First-principles data

clean (100) surface of TiN, bis(acetylacetonato)dioxomolybdenum adsorbed on a full inhibitor layer of butanethiol (bound by BuSH → C4H9S* + ½ H2; 5.6 per nm²), less one molecule per cell,, A = 1.78 nm², P = 10 Pa; transition-state theory on r2SCAN+rVV10 (remark: not checked against measurements; its electronic state is in doubt; the reference layer relaxed to a lower form; with estimated vibrations); log10 of the equilibrium fractional coverage by the intact molecule, ignoring reactions (250 °C): -9.3
bare (111) face of copper, reaction Ta(NtBu)(NMe2)3 → C10H26N4Ta* + H* (by C-H scission; Ta(NtBu)(NMe2)3 = (tert-butylimido)tris(dimethylamido)tantalum), lateral cell area: 1.48 nm²; r2SCAN+rVV10 (remark: this method missed its lab check on barriers); activation barrier (from the adsorbed state): 1.02 eV; transition-state energy (relative to the separated reactants): -1.01 eV
unpassivated a-Al₂O₃ slab without adsorbates, bis(ethylbenzene)molybdenum adsorbed, lateral cell area: 1.11 nm²; HSE06-D3(BJ)//r2SCAN+rVV10 (remark: not checked against measurements; crowded by its periodic images; includes a rearrangement of the surface; one patch of a glass that a learned potential made); molecular adsorption energy (negative if bound): -1.89 eV
bare (0001) face of ruthenium, tetrakis(dimethylamido)hafnium adsorbed on a full inhibitor layer of benzenethiol (bound by PhSH → C6H5S* + ½ H2; 1.9 per nm²), A = 1.57 nm², P = 10 Pa; transition-state theory on optB88-vdW//r2SCAN+rVV10 (remark: not checked against measurements; with estimated vibrations); log10 of the equilibrium fractional coverage by the intact molecule, ignoring reactions (250 °C): -6.3
bare (110) face of tungsten, reaction C2H5S2* → C2H5S* + S* at a full inhibitor layer of 1,2-ethanedithiol (bound by ethanedithiol → C2H5S2* + ½ H2; 3.4 per nm²), lateral cell area: 1.48 nm²; transition-state theory on rev-vdW-DF2//r2SCAN+rVV10 (remark: r2SCAN+rVV10 missed its lab check on layers' densities and losses; with estimated vibrations); Arrhenius activation energy of the forward reaction (250 °C): 0.18 eV; log10 of the rate constant of the forward reaction in s⁻¹ (250 °C): 11.4; log10 of the forward rate per site in s⁻¹, ignoring the reverse reaction (250 °C): 11.3
amorphous HfO₂ surface with an OH density of 6.7 nm⁻², full inhibitor layer of FC6H4NH2 (bound by FC6H4NH2 + OH* → C6H5NF* + H2O), inhibitor coverage 3.3 nm⁻² (molecules), 1.19 nm² cell; r2SCAN+rVV10 (remark: one patch of a glass that a learned potential made; some protons have moved); mean length of the N-Hf bonds to the surface: 2.36 Å; mean length of the C-Hf bonds to the surface: 2.80 Å; mean Bader charge of a molecule's largest adsorbed fragment: -0.49 e; change in the cell's dipole moment from the uninhibited surface (positive if its positive end points outward): -0.44 e Å
chlorine-functionalized SiO₂(101) in the α-cristobalite phase with 4.9 Cl per nm², reaction Mo(PhEt)2 → Mo(PhEt)* + PhEt (Mo(PhEt)2 = bis(ethylbenzene)molybdenum), lateral cell area: 1.63 nm²; r2SCAN+rVV10; lower bound on the transition state's imaginary frequency: 49 cm-1; zero-point correction to the transition-state energy (relative to the separated reactants): 0.02 eV